Crystal; Symmetry; Case; measured; Method; Remark; Result
CsKCrO3 (cesium potassium chromium oxide); Cmce; -; -; PBE+U; -; cell volume per atom 22 Å³ per atom
ordered In0.5Al0.5N; P3m1; -; In0.5Al0.5N (alloy, wurtzite, P63mc): optical gap = 2.56 eV (film, sputtered on sapphire, degenerate n-type 10^20-10^21 cm-3, Burstein-Moss shifted); HSE06@PBE; -; calculated energy band gap 2.2 eV
Mg6CdS7 (magnesium cadmium sulfide); R-3m; -; -; DFT-PBE; -; average electron effective mass 0.43 m₀
Mo3ReS5Se3; P3m1; -; -; PBE+D3(BJ); -; cell volume per atom 18 Å³ per atom
RhPtAl2 intermetallic; C2/m; -; -; PW91; -; "D(E) averaged from about 0.2 eV below to about 0.2 eV above EF 0.576 states/eV per atom; Fermi velocity averaged over the Fermi surface 5.094 10⁵ m/s"
HfTa2Nb2N5 (hafnium tantalum niobium nitride); R3m; -; -; DFT-PBE; -; calculated energy band gap 0.0 eV
NbMoSSe3; P3m1; -0.5% biaxial strain in the (0001) plane; -; rev-vdW-DF2; -; out-of-plane strain ε⊥ for the (0001) orientation 0.191 %
W2Mo intermetallic; P-3m1; (0001) biaxial strain, ε = +1.5%; -; WC; -; "D(E) averaged from about 0.2 eV below to about 0.2 eV above EF 0.511 states/eV per atom; Fermi velocity averaged over the Fermi surface 7.618 10⁵ m/s"
MoSSe; P3m1; -; -; GFN1-xTB (tight binding); doubtful: it relaxed to a cell whose proportions differ from the given one's by over 8%; calculated minimum vertical band gap 0.200 eV
rutile niobium dioxide; -; -; -; DFT-r2SCAN; -; N(EF) 0.494 states/eV per atom
HfZrN2; P4/mmm; -; -; DFT-PBEsol; without LO-TO splitting; highest-frequency Γ mode without LO–TO splitting 526 1/cm
rock-salt cesium fluoride; -; -; a = 6.02 Å (NaCl structure, 293 K), density = 4.638 g/cm³; DFT-PBEsol; -; "length of lattice vector a 5.944 Å; density ρ 4.804 g/cm^3; average nearest-neighbor distance 2.972 Å; shortest F–neighbor distance in the first coordination shell 2.972 Å; largest F–ligand distance in the first coordination shell 2.972 Å"
epsilon-Ag3Sn; -; +1.5% strain applied along the [100] axis; -; PET-OMat-S (machine-learned potential); -; "strain energy per atom 0.653 meV/atom; stress along the uniaxial loading direction (positive for tension) 0.702 GPa"
ordered Cd0.5Zn0.5S0.5Se0.5; P3m1; (0001) biaxial strain, ε = -2%; -; DFT-PBEsol; -; "length of lattice vector a 3.935 Å; unit-cell edge length c 20.49 Å; density ρ 5.236 g/cm^3; average nearest-neighbor distance 2.438 Å; shortest Zn–neighbor distance in the first coordination shell 2.321 Å; largest Zn–ligand distance in the first coordination shell 2.429 Å"
ordered YGa0.5In0.5N2; Cm; -; -; DFT (LDA); -; calculated energy band gap 0.8 eV
Pb2SnTiO6 (lead tin titanium oxide); Fm-3m; (001) biaxial strain, ε = -0.75%; -; DFT-PBEsol; -; cell volume per atom 13 Å³ per atom
ordered Sn0.125Si0.875C; P3m1; +1.6% (0001) biaxial strain, out-of-plane dimension fixed; -; PET-OMAD-S (machine-learned potential); -; "strain energy per atom 9.070 meV/atom; ⟨σ∥⟩ (tension positive) 7.944 GPa"
ordered Sn0.5Ge0.5S0.25Se0.75; Pm; [001]–[100] shear strain: +1.5%; -; r2SCAN+rVV10; -; average electron effective mass 0.32 m₀
ZrPbGeSiO8; P2; -; -; DFT-PBE; -; cell volume per atom 11 Å³ per atom
GeSi7C8; R3m; -3% uniaxial strain along [0001]; -; GFN1-xTB (tight binding); -; direction-averaged hole mass mh (harmonic mean) 0.780 m₀
MoNbSe4 (molybdenum niobium selenide); P-6m2; -; -; PBE+D3(BJ); -; D(E) averaged from about 0.2 eV below to about 0.2 eV above EF 0.468 states/eV per atom
ordered Cd0.25Mg0.75S0.5Se0.5; Cmm2; (001) biaxial strain, ε = -0.75%; -; DFT-PBEsol; -; "largest Se–ligand distance in the first coordination shell 2.614 Å; out-of-plane strain ε⊥ for the (001) orientation 1.080 %"
ordered Al0.75In0.25P; P-43m; -; -; DFT (LDA); -; cell volume per atom 21 Å³ per atom
rhombohedral BFO; R3c; -; highest zone-centre phonon = 525 cm⁻¹ (rhombohedral R3c, bulk sample, E mode, Raman spectroscopy); DFT-PBEsol; without LO-TO splitting; highest-frequency Γ mode without LO–TO splitting 562 1/cm